| formula | space group | method | total magnetic moment per atom [μB per atom] |
|---|---|---|---|
| NaS2 | P2/c, No. 13 | r2SCAN+rVV10 | 0.0 |
| Ti13Ge2O30 | Pmmm | DFT-r2SCAN | 0.0 |
| CsBiTeS | P2_1/c, No. 14 | r2SCAN+rVV10 | 0.0 |
| Fe2P-type Pd2Ge | - | DFT-r2SCAN | 0.0 |
| Mg23HgN16 | P1 | r2SCANh | 0.0 |
| Nb2VC2 | C2/m | DFT-r2SCAN | 0.0 |
| TaGe2 | P6222 | r2SCAN+rVV10 | 0.0 |
| LaY3O6 | R3, No. 146 | DFT-r2SCAN | 0.0 |